Calculated properties

Within a fit to the RPA's screening (on r2SCAN's bands), LiBaAs [P-6m2] is found to have a range-separation parameter μ of 1.15 Å⁻¹. RbAgC2 [P42/mmc] was studied in a fit to the RPA's screening (on r2SCAN's bands), where its range-separation parameter μ equals 1.15 Å⁻¹.